{"formula": "A-La₂O₃", "case": "(Al_La–V_O) defect complex, charge +2, on the O site with 6 La at 2.73 Å and the O site with 4 La at 2.37 to 2.45 Å, atom: Al with 4 O at 1.80 to 1.82 Å, part of the defect", "xc": "r2SCAN ΔSCF", "remark": "such values missed their lab check, which had only other elements", "Al 2p binding energy minus that of aluminum substituting for lanthanum in charge state 0 [eV]": 0.09, "Al 2p initial-state CLS vs. Al_La (q = 0) [eV]": 0.08, "core-hole screening contribution to the Al 2p binding-energy shift with respect to substitutional Al_La with charge 0 [eV]": 0.01}
{"formula": "a single Mg adatom at a close-packed step of Rh(100)", "xc": "r2SCAN+rVV10", "remark": "this method missed its lab check on barriers; the program warned about an electronic state; the slab's magnetism may be an artefact", "activation energy for adatom hopping on the upper terrace [eV]": 0.544, "Ea for hopping along the step foot [eV]": 0.370, "energy barrier for an adatom at the upper step edge to hop down to the lower terrace [eV]": 0.964, "Ehrlich–Schwöbel barrier via hopping (saddle-point energy at the step minus that on the terrace) [eV]": 0.525}
{"formula": "bare bixbyite In2O3(111)", "case": "band of the skeletal bend at Mo bonded to Cl and three O (mixed with the skeletal bend at In bonded to six O; one mode per cell) at the reacting site after the step MoO2Cl2 → MoO2Cl* + Cl*, 1.8 nm² cell", "xc": "DFT (PBEsol)", "remark": "such values missed their lab check in r2SCAN+rVV10; other bonds also changed, which the equation doesn't show; the product may have lower forms", "wave number (harmonic) [cm-1]": 322}
{"formula": "alpha-quartz SiO₂", "case": "(As_Si–C_O) defect complex, net spin 1 μB at charge 0 and 0 μB at charge -1", "xc": "HISS", "remark": "it has rearranged away from the named sites; such values missed their lab check", "photoluminescence linewidth at 0 K for recombination of a conduction-band electron with the defect in charge state 0 [eV]": 0.64, "full width at half maximum of the emission band at 0 K for hole capture at charge -1 [eV]": 0.64}
{"formula": "O-doped Ge (Fd-3m, 6.8×10²⁰ cm⁻³, 1.56 at.% substitutional O)", "case": "periodic array of neutral dopants, at the undoped r2SCAN lattice, site symmetry mm2, no spin-orbit coupling, conduction band edge taken at L", "xc": "HSE06 on r2SCAN geometries", "remark": "not checked against measurements; another form is close in energy, and other methods may prefer it", "calculated average energy of the dopant-induced band in the gap above Ev [eV]": 0.46, "calculated E_bottom(in-gap impurity band) − EV [eV]": 0.20, "calculated in-gap impurity band maximum above the valence band edge [eV]": 0.73, "electron occupancy of the impurity band in the bandgap [%]": 0.0, "O character of the in-gap impurity band [%]": 3, "contribution of the atoms neighboring O to the in-gap impurity band [%]": 38}
{"formula": "Si(SiH₃)₃-H + HO₂⁻ reaction (aqueous Si-H oxidation, cluster model of Si)", "case": "4 further explicit waters, etchant at 1 mol/L, multistep oxidation", "xc": "LC-ωPBE-D3(BJ)/SMD//B3LYP-D4", "remark": "this method missed its lab check; the change with temperature is unreliable", "log10(k_Eyring/s⁻¹) per bond at 80 °C with 1 mol/L etchant": -6.6}
{"formula": "a-Ga₂O₃", "case": "O atom (of a hydroxyl; neighbours Ga at 1.87 Å (which has 4 O), Ga at 2.22 Å (5 O); H at 0.969 Å; 0.97 Å from the defect) at interstitial H (charge +1; as a hydroxyl; nearest metals Ga at 2.4 Å, Ga at 2.7 Å, Ga at 3.1 Å, Ga at 3.3 Å and Ga at 3.3 Å), 1 eV broadening, energy scale calibrated to ZnO's measured peak", "xc": "r2SCAN with a full core hole", "remark": "not checked against measurements; a learned potential made the glass", "O K-edge XAS peak cross-section (1st of 4 peaks) [Mb]": 1.60, "cross section at the 2nd of 4 maxima in the O K-edge NEXAFS [Mb]": 0.78, "O K-edge XANES intensity at the top of peak 3 of 4 (as a cross section) [Mb]": 0.96, "O K-edge XAS peak cross-section (peak 4 of 4) [Mb]": 0.42}
{"formula": "HfSiO₄ (amorphous)", "case": "reaction Hf-O + CH3OH → Hf-OCH3 + H-O of one molecule with one Hf-O bond, at one 1.98 Å bond picked for a low transition state, with the attacked Hf bonded to 6 O, and the leaving O to 1 Si and 1 Hf at an angle of 142° to the bond, in the product", "xc": "r2SCAN+rVV10", "remark": "a learned potential made the glass; other bonds change too; the attacked bond doesn't fully break", "Bader charge on the attacked Hf atom [e]": 2.67, "Bader charge on the leaving O atom [e]": -1.48, "Bader charge q of the O from the incoming molecule [e]": -1.23, "partial charge (Bader) on the transferred H [e]": 0.68}
{"formula": "W diffusion along the (11-22)[1-100] symmetric tilt grain boundary in hcp Ru", "xc": "DFT (PBEsol)", "remark": "the same calculation in r2SCAN missed its lab check", "Q = E_f + Em along [11̄00] (E_f = 0 if no defect must form) [eV]": 4.55, "Q = E_f + Em along [112̄3̄] (E_f = 0 if no defect must form) [eV]": 3.86, "activation energy difference relative to bulk diffusion, along the easiest direction [eV]": -1.69, "segregation-corrected activation energy difference, Qgb + E_seg − Q_bulk (easiest direction) [eV]": -1.87}
{"formula": "perovskite BaTiO₃ with 3 Ba replaced by La and 3 Ti by Al in a supercell of 8 formula units", "case": "one quasi-random cell, stress-free, space group Cm", "xc": "r2SCAN+rVV10", "remark": "not checked against measurements", "mean barium–ligand distance [angstrom]": 2.802, "d_min of Ba bonds [angstrom]": 2.724, "effective coordination number of Ba": 11.9, "maximum displacement of barium atoms from their ideal sites [angstrom]": 0.07, "mean lanthanum–ligand distance [angstrom]": 2.692, "d_min of La bonds [angstrom]": 2.535}
{"formula": "PF₃* → PF₂* + F* on the Ni/Si-terminated NiSi(010) surface (lattice parameters b < a < c)", "xc": "r2SCAN+rVV10//rev-vdW-DF2", "remark": "not checked against measurements", "reaction energy at infinite separation of the adsorbed species [eV]": -1.21}
{"formula": "complex of one oxygen vacancy and 2 hydrogen atoms near the a-La₂O₃/a-SiO₂ interface", "case": "0.5 Å into the amorphous La2O3 from interface 1", "xc": "HISS", "remark": "one site in one model; a nearby site is lower; a lower state of another sort isn't counted; includes a wider rearrangement of the stack; a lower structure may be missing; the passivant doesn't stay bonded at the defect; an unsure charge correction; not checked against measurements", "passivation reaction energy referenced to H₂ molecules, with the Fermi level at mid-gap of amorphous La₂O₃ (negative = exothermic) [eV]": -2.13}
{"formula": "β-ZrF₄(100) carrying one extra ZrF₄ formula unit", "case": "reaction Zr(N2H4)* + 4 F* → ZrF4(N2H4)(g) at the added Zr atom (originally bonded to 6 F), 1.54 nm² cell", "xc": "RPBE//r2SCAN+rVV10", "remark": "not checked against measurements", "energy to desorb the etch product [eV]": 0.13}
{"formula": "polar o-phase (Pca21) HfO₂ (111) film with 6 layers of metal ions and vacuum on both sides", "case": "polar axis c, with 1 × (OH⁻ added on the positive face and H⁺ added on the negative face), doped with 2 N for O and 1 O vacancy per 45 Å² cell, dopants in the outermost cation layer at the polarization's positive face", "xc": "PBEsol on r2SCAN+rVV10 geometries", "remark": "the same calculation in r2SCAN+rVV10 missed its lab check; includes a lasting rearrangement of the host; the doped film is only metastable with the dopants in the middle", "ΔE_seg referenced to the centre of the slab (negative favours segregation) [eV per N]": -0.999}
{"formula": "c-BN", "case": "erbium atom occupying a boron lattice site", "xc": "DD-RSH-CAM", "shortest Er–N bond length, q = +1 [angstrom]": 1.93, "displacement of Er from the lattice site in charge state +1 [angstrom]": 0.24, "shortest Er–N bond length, q = 0 [angstrom]": 1.95, "displacement of Er from the lattice site in charge state 0 [angstrom]": 0.03}
{"formula": "decomposition of adsorbed Ni(cyclo[CCHCHCHCH]) to an adsorbed nickel atom and adsorbed cyclo[CCHCHCHCH] on the aluminum-terminated (101̄1) surface of Ni₂Al₃", "xc": "rev-vdW-DF2", "remark": "this method puts whole depositions too far uphill", "reaction energy at infinite separation of the adsorbed species [eV]": 0.49}
{"formula": "decomposition of surface-bound SiHCl₃ to surface-bound SiCl₃ and H on Si-terminated PtSi(011) (b < a < c) bearing an Cl precoverage of 6.3 per nm²", "case": "1.58 nm² cell", "xc": "harmonic transition-state theory on RPBE//rev-vdW-DF2", "remark": "the surface itself rearranges; may be too fast, as any rise to the separated fragments isn't counted; the reactant is unbound in this method, so this means little", "log₁₀ of the forward rate constant kf (s⁻¹) at 200 °C": -13.6, "log₁₀ of the forward rate constant kf (s⁻¹) at 300 °C": -9.2, "log₁₀ of the forward rate constant kf (s⁻¹) at 400 °C": -6.2}
{"formula": "the reaction NH* → H* + N* on Pt(111)", "xc": "optB88-vdW//rev-vdW-DF2", "remark": "not checked against measurements", "reaction energy at infinite separation of the adsorbed species [eV]": 0.41}
{"formula": "bare 4H-SiC(11-20)", "case": "etch step Br2(g) → Br (on 1 C and 1 Si) + Br (on 1 Si) (Br2 breaking its Br-Br bond), 1.07 nm² cell", "xc": "r2SCAN+rVV10", "remark": "not checked against measurements", "barrier height measured from the adsorbed state [eV]": 0.00, "relative energy of the transition state, with the separated reactants as zero [eV]": -1.41, "activation energy of the reverse reaction [eV]": 0.76}
{"formula": "diamond-cubic Ge", "sg": "Fd-3m", "case": "S on Ge's site next to Sn on Ge's site, net spin 1 μB at charge +1 and 0 μB at charge 0", "xc": "DD-r2SCAN", "remark": "it has rearranged away from the named sites; such values missed their lab check", "vertical luminescence energy for conduction-band electron capture, initial defect charge +1 [eV]": 0.19, "vertical optical transition energy for hole ionization at q = +1 [eV]": 0.51}
{"formula": "CdTe", "case": "(P_Te–V_Cd) defect complex, charge -2, C3v symmetry", "xc": "HSE06 at r2SCAN's lattice", "mean P–Cd distance over 3 neighbors of the defect P atom in a 64-site cell with one k-point [angstrom]": 2.532}
{"formula": "AlN", "case": "(Ga_Al–Mg_Al) defect complex, charge 0, spin 1/2, about Cs symmetry, nucleus: Al with 4 N at 1.88 to 1.89 Å, 2.89 Å from the atom with the most spin", "xc": "HSE06 hybrid DFT", "remark": "the isotropic part lacks core polarization", "a_iso(²⁷Al) [MHz]": 4.28, "²⁷Al dipolar hyperfine coupling b (A∥ = a_iso + 2b) [MHz]": 0.42}
{"formula": "MgO(100) at zero adsorbate coverage", "case": "ligand transfer O* + GeF4 → O-GeF3* + F*, which hands F to a top Mg atom (originally bonded to 5 O), 1.41 nm² cell", "xc": "r2SCAN+rVV10", "ZPVE correction to the adsorption energy before reaction [eV]": 0.05, "zero-point energy correction to the reaction energy, from separated reactants to product [eV]": 0.02}
{"formula": "layered hexagonal phase of GaN containing beryllium at 25% and zirconium at 25% of the cation sites, constrained to stay flat", "case": "stress-free, one quasi-random Ga24Be12Zr12N48 cell", "xc": "r2SCAN+rVV10", "remark": "not checked against measurements", "a [angstrom]": 3.315, "lattice parameter c [angstrom]": 4.741}